ordered InSe0.75S0.25 (space group R3m), Sn-on-In substitution (site 1 of 4), 1/16 substitution by r2SCAN+D3(BJ) (remark: doubtful: the moment doesn't fit the electron count, so bands are partly filled on this k-mesh) → theoretical largest energy gap near the Fermi level 0.477 eV, theoretical E_LUMO − E_HOMO 0.000 eV
Co3PtCu3 (space group R3m), (11-20) slab, thickness t = 3.8 Å by vdW-DF2 → theoretical band-gap energy 0.00 eV
ScRh2Ni (space group P4/mmm), Ag substituting for Rh, 1 in 16 by DFT-PBEsol → D(E) averaged from about 0.4 eV below to about 0.4 eV above EF 1.066 states/eV per atom
CdGaSbSe (space group R3m), Te substituting for Sb, 1 in 13 by DFT-HSE06 → theoretical largest energy gap near the Fermi level 0.822 eV, theoretical E_LUMO − E_HOMO 0.000 eV
ordered Ag2GeS2Te0.5Se0.5 (space group Cm) by WC (remark: doubtful: it includes the strain energy of another functional's geometry) → heat of formation -0.16 eV atom⁻¹
Pd15AgSn4 (space group P4/mmm) by r2SCAN+SOC → D(E) averaged from about 0.4 eV below to about 0.4 eV above EF 0.595 states/eV per atom
ordered InP0.25As0.25Sb0.5 (space group I-42m), Mg-on-In substitution, 1/16 substitution by AM05 (remark: doubtful: it includes the strain energy of another functional's geometry) → substitution energy -0.01 eV
Cd3Zn2S3Te2 (space group Cm), Al substituting for Cd (site 2 of 3), 1 in 9 by PET-OMat-S (machine-learned potential) → substitution energy 0.00 eV
PdAu2Sn2 (space group C2/c), (001) slab, thickness t = 6.6 Å by DFT-PBEsol → work function 4.23 eV
MgHg2Hf3Ti3Ag3 (space group Cmm2) by DFT-HSE06 → heat of formation -0.11 eV atom⁻¹
MnNiP (space group P4/nmm) by DFT-HSE06 → D(E) averaged from about 0.2 eV below to about 0.2 eV above EF 0.256 states/eV per atom, electron spin polarization in an energy window around EF 74.53 %, maximum atom-resolved spin moment 4.095 Bohr magnetons
RhCu5 (space group Cmmm) by HISS → D(E) averaged from about 0.2 eV below to about 0.2 eV above EF 0.241 states/eV per atom
LaPdTl (space group P31m), neutral La-on-Pd antisite (9-fold site), 27-atom cell, from the pure elements by rev-vdW-DF2 (remark: doubtful: it includes the strain energy of another functional's geometry) → formation energy 3.12 eV
La5CS4 (space group I4/m), (110) slab, thickness t = 6.4 Å by DFT-HSE06 → theoretical band-gap energy 0.00 eV
B5P2AsSb2 (space group C2), (100) slab, thickness t = 7.7 Å by DFT-r2SCAN → E_vac − E_CBM 4.52 eV
Pt2CuAl (space group P4/mmm), Rh-on-Cu substitution, 1/8 substitution by DFT-PBEsol → D(E) averaged from about 0.4 eV below to about 0.4 eV above EF 0.353 states/eV per atom